formula & case & functional & remark & result \\
\hline
surface-fluorinated wurtzite ZnO(10$\bar{1}$0), θ(F) = 11.9 nm⁻² & ligand transfer F* + HCl → Cl* + HF, which hands Cl to a top Zn atom (originally bonded to 4 F and 1 O), 1.34 nm² supercell & HSE06-D3(BJ)//r²SCAN+rVV10 & not checked against measurements; the surface is metastable, as it has a lower form & energy of the most strongly bound state found relative to the separated reactants -1.05 eV; ΔE$_{reaction}$, most strongly bound state found to noninteracting products 0.40 eV \\
LaF$_{3}$ (0001) surface & ligand transfer F* + NbCl5 → Cl* + NbFCl4, which hands Cl to a top La atom (originally bonded to 9 F), 1.33 nm² supercell & RPBE//r²SCAN+rVV10 & not checked against measurements & energy of the most strongly bound state found relative to the separated reactants -0.36 eV; ΔE$_{reaction}$, most strongly bound state found to noninteracting products 0.16 eV \\
fluorinated monoclinic ZrO2(-111), with 18.0 F per nm² & ligand transfer F* + Al(C2H5)3 → C2H5* + AlF(C2H5)2, which hands C2H5 to a top Zr atom (originally bonded to 5 F and 3 O), 1.33 nm² cell & HSE06-D3(BJ)//r²SCAN+rVV10 & not checked against measurements; the starting site has a lower form; the surface is metastable, as it has a lower form & energy of the most strongly bound state found relative to the separated reactants -2.11 eV; ΔE$_{reaction}$, most strongly bound state found to noninteracting products 2.12 eV \\
HfOF$_{2}$ in amorphous form & ligand transfer F* + SiHCl(CH3)2 → Cl* + SiHF(CH3)2, which hands Cl to a top Hf atom (originally bonded to 6 F), 1.39 nm² supercell & RPBE//r²SCAN+rVV10 & not checked against measurements; one site of one small amorphous model & energy of the most strongly bound state found relative to the separated reactants -0.21 eV; ΔE$_{reaction}$, most strongly bound state found to noninteracting products 0.18 eV \\
five-coordinate site of α-AlF$_{3}$(01$\bar{1}$2) & ligand transfer F* + HCl → Cl* + HF, which hands Cl to a top Al atom (originally bonded to 5 F), 1.92 nm² supercell & r²SCAN+rVV10 & not checked against measurements & energy of the most strongly bound state found relative to the separated reactants -1.30 eV \\
InF$_{3}$ (01$\bar{1}$2) surface & ligand transfer F* + GaCl3 → Cl* + GaFCl2, which hands Cl to a top In atom (originally bonded to 6 F), 1.17 nm² supercell & HSE06-D3(BJ)//r²SCAN+rVV10 & not checked against measurements & energy of the most strongly bound state found relative to the separated reactants -2.19 eV; ΔE$_{reaction}$, most strongly bound state found to noninteracting products 2.17 eV \\
HfF$_{4}$ (100) surface & ligand transfer F* + CCl4 → Cl* + CFCl3, which hands Cl to a top Hf atom (originally bonded to 6 F), 1.52 nm² supercell & RPBE//r²SCAN+rVV10 & not checked against measurements & energy of the most strongly bound state found relative to the separated reactants 0.79 eV; ΔE$_{reaction}$, most strongly bound state found to noninteracting products -0.66 eV \\
CdF2(111) & ligand transfer F* + SiHCl(CH3)2 → Cl* + SiHF(CH3)2, which hands Cl to a top Cd atom (originally bonded to 7 F), 1.50 nm² cell & HSE06-D3(BJ)//r²SCAN+rVV10 & not checked against measurements & energy of the most strongly bound state found relative to the separated reactants -1.74 eV; ΔE$_{reaction}$, most strongly bound state found to noninteracting products 0.53 eV \\